First-principles data

crystal & symmetry & case & method & remark & result \\
\hline
InP & - & Y on the In site (Y_In), charge 0, atom: P with 3 In at 2.55 Å and 1 Y at 2.68 Å, 2.7 Å from the defect & DFT-r2SCAN & - & Bader charge of P (ground state) -1.07 e; change in the Bader charge of P (from the perfect crystal) -0.25 e \\
bare Cu(111) surface & - & P atom (bonded to 4 O) of intact adsorbed PO(OMe)3, coverage = 1.14/nm2 & r²SCAN on r²SCAN+rVV10 geometries & the hole is probably overscreened in this small cell & Bader charge of P (with the core hole, counting its charge) 3.42 e; adsorbate's gain of Bader electrons with the core hole (which overstates the charge transfer) 0.40 \\
zinc-blende GaP & F-43m & Si on Ga's site next to Si on Ga's site, charge 0, atom: P with 2 Si at 2.25 to 2.28 Å and 2 Ga at 2.39 Å, 2.3 Å from the defect & DFT-r2SCAN & - & Bader charge of P (ground state) -1.22 e; change in the Bader charge of P (from the perfect crystal) -0.42 e \\